r2SCAN+rVV10 gives Y3La5Se8 (R-3m) an average Bader volume of La of 23.4 Å^3, an average Bader volume of Y of 16.3 Å^3 and an average Bader volume of Se of 32.0 Å^3.
r2SCAN gives AgPtPd2Sc4 (R-3m) an average Bader volume of Sc of 10.9 Å^3, an average Bader volume of Pd of 25.1 Å^3, an average Bader volume of Pt of 28.0 Å^3 and an average Bader volume of Ag of 24.5 Å^3.
r2SCAN gives TaK2H7 (C2/c) an average Bader volume of K of 19.5 Å^3, an average Bader volume of Ta of 11.8 Å^3 and an average Bader volume of H of 8.9 Å^3.
r2SCAN predicts that LiCdSbF6 (P312) has an average Bader volume of Li of 3.1 Å^3, an average Bader volume of Cd of 14.3 Å^3, an average Bader volume of Sb of 15.5 Å^3 and an average Bader volume of F of 15.1 Å^3.
r2SCAN+rVV10 predicts that GdSCl (P2_1/c) has an average Bader volume of Gd of 16.5 Å^3, an average Bader volume of S of 28.9 Å^3 and an average Bader volume of Cl of 29.6 Å^3.
r2SCAN predicts that CuHfLa (P4/nmm) has an average Bader volume of La of 30.1 Å^3, an average Bader volume of Hf of 17.8 Å^3 and an average Bader volume of Cu of 20.9 Å^3.
r2SCAN+U predicts that Na4Ni5P6O22 (P2_1/c) has an average Bader volume of Na of 8.7 Å^3, an average Bader volume of Ni of 9.1 Å^3, an average Bader volume of P of 2.8 Å^3 and an average Bader volume of O of 14.7 Å^3.
r2SCAN+rVV10 gives Cs7NbIn3As5 (P-1) an average Bader volume of Cs of 40.9 Å^3, an average Bader volume of Nb of 16.6 Å^3, an average Bader volume of In of 37.2 Å^3 and an average Bader volume of As of 40.8 Å^3.
r2SCAN gives Sc11Pd4Au9 (Cmmm) an average Bader volume of Sc of 10.9 Å^3, an average Bader volume of Pd of 22.2 Å^3 and an average Bader volume of Au of 26.9 Å^3.
r2SCAN+rVV10 gives Sr2PoBr2 (P-3m1) an average Bader volume of Sr of 20.5 Å^3, an average Bader volume of Po of 57.5 Å^3 and an average Bader volume of Br of 39.1 Å^3.
r2SCAN predicts that TiCo6Al5 (Cmmm) has an average Bader volume of Ti of 8.8 Å^3, an average Bader volume of Co of 17.4 Å^3 and an average Bader volume of Al of 5.4 Å^3.
r2SCAN predicts that CdNa2Si2S6 (Cc) has an average Bader volume of Na of 10.6 Å^3, an average Bader volume of Cd of 19.6 Å^3, an average Bader volume of Si of 5.7 Å^3 and an average Bader volume of S of 34.2 Å^3.
r2SCAN+U predicts that LaMoO4 (I41/a) has an average Bader volume of La of 17.6 Å^3, an average Bader volume of Mo of 11.3 Å^3 and an average Bader volume of O of 14.1 Å^3.
r2SCAN+U gives NpRbCs2Cl6 (P2_1/c) an average Bader volume of Cs of 41.0 Å^3, an average Bader volume of Rb of 28.4 Å^3, an average Bader volume of Np of 21.0 Å^3 and an average Bader volume of Cl of 38.4 Å^3.
r2SCAN predicts that La2Pt4GaSn3 (P-4m2) has an average Bader volume of La of 22.6 Å^3, an average Bader volume of Pt of 25.3 Å^3, an average Bader volume of Ga of 15.6 Å^3 and an average Bader volume of Sn of 19.3 Å^3.
r2SCAN gives Nb2RhIr3 (Cmmm) an average Bader volume of Nb of 11.8 Å^3, an average Bader volume of Rh of 14.3 Å^3 and an average Bader volume of Ir of 17.6 Å^3.